At the diffusion Monte Carlo on cohesion (with LDA's fixed nodes, against r2SCAN+rVV10) level, Na₂Te (Fm3̄m, no. 225) shows a correction by diffusion Monte Carlo to the cohesive energy of 0.00 eV per atom.